a single Cu adatom at a close-packed step, with Co in every second site of its edge, of Cu(100) / transition-state theory on RPBE with PBEsol's prefactor (remark: the same calculation in r2SCAN+rVV10 missed its lab check on barriers; the added element's arrangement is assumed; the prefactor is assumed, and may be tenfold off) / per-path rate constant for interlayer exchange down the step at 25 °C: 22000 s⁻¹ / per-path rate constant for interlayer exchange down the step at 100 °C: 1e+06 s⁻¹ / per-path rate constant for interlayer exchange down the step at 250 °C: 7.7e+07 s⁻¹ / per-path rate constant for interlayer exchange down the step at 400 °C: 8.5e+08 s⁻¹
single Ir adatom at an Ni-substituted B-type step of Ir(111), with every second edge atom replaced by Ni / transition-state theory on r2SCAN+rVV10 with PBEsol's prefactor (remark: this method missed its lab check on barriers; the adatom is metastable, as it's lower once it enters or rearranges the surface; the slab's magnetism may be an artefact; the added element's arrangement is assumed; the prefactor is assumed, and may be tenfold off) / per-path rate constant for interlayer exchange down the step at 25 °C: 3.2e+06 s⁻¹ / per-path rate constant for interlayer exchange down the step at 100 °C: 5e+07 s⁻¹ / per-path rate constant for interlayer exchange down the step at 250 °C: 1.1e+09 s⁻¹ / per-path rate constant for interlayer exchange down the step at 400 °C: 6.4e+09 s⁻¹
a single Ru adatom at an A step (with a square microfacet), with Ta in every third site of its edge, of Ru(0001) / transition-state theory on PBEsol (remark: the same calculation in r2SCAN+rVV10 missed its lab check on barriers; the added element's arrangement is assumed; the prefactor is assumed, and may be tenfold off) / per-path rate constant for interlayer exchange down the step at 25 °C: 2600 s⁻¹ / per-path rate constant for interlayer exchange down the step at 100 °C: 170000 s⁻¹ / per-path rate constant for interlayer exchange down the step at 250 °C: 2.1e+07 s⁻¹ / per-path rate constant for interlayer exchange down the step at 400 °C: 3.1e+08 s⁻¹